Relaxed structures from a DFT study of a free-standing 1.33 nm diameter [110] nanowire of Al3Ti (I4/mmm); D022 structure, 48 atoms per repeat

They can include metastable forms, forms that only their symmetry keeps from distorting, and reference structures, such as a clean host or a free molecule. Many lattices were held, and may come from another functional.

A wire (36 Al and 12 Ti atoms), relaxed in PBEsol:
48
Lattice="5.4055 0 0 0 23.7 0 0 -11.85 20.5248" pbc="T F F"
Al 0 5.257 4.914
Ti 2.703 5.283 5.041
Ti 0 2.631 5.071
Ti 0 7.887 5.057
Al 2.703 2.494 5.24
Al 2.703 8.076 5.225
Al 1.333 3.945 7.12
Al 4.072 3.945 7.12
Al 1.333 6.615 7.111
Al 4.072 6.615 7.111
Al 1.304 9.367 7.132
Al 4.102 9.367 7.132
Al 1.31 1.217 7.174
Al 4.096 1.217 7.174
Al 2.703 10.786 9.12
Al 2.703 -0.2 9.214
Ti 0 -0.004 9.218
Al 0 2.639 9.23
Ti 2.703 2.612 9.247
Ti 0 5.297 9.236
Al 2.703 5.263 9.228
Al 0 7.934 9.204
Ti 2.703 7.927 9.203
Ti 0 10.562 9.262
Al 1.312 1.189 11.284
Al 4.094 1.189 11.284
Al 1.347 3.902 11.347
Al 4.058 3.902 11.347
Al 1.348 6.582 11.338
Al 4.057 6.582 11.338
Al 1.352 9.244 11.32
Al 4.053 9.244 11.32
Al 1.355 11.896 11.269
Al 4.051 11.896 11.269
Ti 2.703 10.601 13.338
Al 2.703 2.31 13.398
Ti 0 2.569 13.378
Al 0 5.246 13.413
Al 2.703 7.905 13.398
Al 0 10.836 13.435
Ti 2.703 5.199 13.454
Ti 0 7.934 13.474
Al 1.381 9.398 15.346
Al 4.025 9.398 15.346
Al 1.326 3.751 15.376
Al 4.079 3.751 15.376
Al 1.349 6.572 15.482
Al 4.056 6.572 15.482

A wire (36 Al and 12 Ti atoms), relaxed in r2SCAN:
48
Lattice="5.4055 0 0 0 23.7 0 0 -11.85 20.5248" pbc="T F F"
Al 0 5.261 4.925
Ti 0 2.631 5.046
Ti 2.703 5.278 5.028
Ti 0 7.893 5.034
Al 2.703 8.083 5.241
Al 2.703 2.485 5.26
Al 1.331 3.942 7.12
Al 4.074 3.942 7.12
Al 1.332 6.615 7.108
Al 4.074 6.615 7.108
Al 1.303 9.368 7.13
Al 4.103 9.368 7.13
Al 1.308 1.218 7.174
Al 4.097 1.218 7.174
Al 2.703 10.786 9.125
Al 2.703 -0.208 9.213
Ti 0 -0.017 9.218
Al 0 2.638 9.231
Ti 2.703 2.609 9.242
Ti 0 5.297 9.236
Al 2.703 5.262 9.229
Al 0 7.939 9.203
Ti 2.703 7.929 9.203
Ti 0 10.577 9.251
Al 1.313 1.194 11.285
Al 4.092 1.194 11.285
Al 1.346 3.898 11.347
Al 4.06 3.898 11.347
Al 1.348 6.584 11.339
Al 4.058 6.584 11.339
Al 1.352 9.246 11.322
Al 4.053 9.246 11.322
Al 1.354 11.897 11.269
Al 4.051 11.897 11.269
Ti 2.703 10.619 13.346
Al 2.703 2.312 13.393
Ti 0 2.551 13.388
Al 0 5.245 13.418
Al 2.703 7.907 13.401
Al 0 10.831 13.428
Ti 2.703 5.194 13.458
Ti 0 7.938 13.475
Al 1.382 9.398 15.347
Al 4.024 9.398 15.347
Al 1.326 3.748 15.381
Al 4.079 3.748 15.381
Al 1.35 6.572 15.479
Al 4.055 6.572 15.479

A wire (36 Al and 12 Ti atoms, net moment 7.3 μB), relaxed in r2SCAN:
48
Lattice="5.4055 0 0 0 23.7 0 0 -11.85 20.5248" pbc="T F F"
Ti 2.703 5.273 5.017
Ti 0 2.582 5.078
Al 0 5.267 5.058
Ti 0 7.954 5.057
Al 2.703 2.391 5.239
Al 2.703 8.16 5.244
Al 1.341 3.921 7.101
Al 4.065 3.921 7.101
Al 1.343 6.629 7.09
Al 4.063 6.629 7.09
Al 1.296 9.437 7.149
Al 4.109 9.437 7.149
Al 1.299 1.147 7.174
Al 4.107 1.147 7.174
Al 2.703 10.808 9.128
Al 2.703 -0.238 9.208
Ti 0 -0.041 9.24
Al 0 2.625 9.219
Ti 2.703 2.595 9.218
Ti 0 5.293 9.216
Al 2.703 5.254 9.213
Ti 2.703 7.928 9.172
Al 0 7.95 9.187
Ti 0 10.602 9.259
Al 1.315 1.199 11.289
Al 4.091 1.199 11.289
Al 1.348 3.901 11.336
Al 4.058 3.901 11.336
Al 1.346 6.578 11.328
Al 4.059 6.578 11.328
Al 1.354 9.246 11.314
Al 4.051 9.246 11.314
Al 1.357 11.899 11.281
Al 4.049 11.899 11.281
Al 2.703 2.318 13.391
Ti 0 2.567 13.383
Al 0 5.25 13.424
Ti 2.703 5.196 13.448
Al 2.703 7.909 13.399
Ti 2.703 10.623 13.352
Al 0 10.833 13.436
Ti 0 7.936 13.464
Al 1.378 9.403 15.344
Al 4.027 9.403 15.344
Al 1.331 3.745 15.386
Al 4.074 3.745 15.386
Al 1.35 6.576 15.48
Al 4.056 6.576 15.48
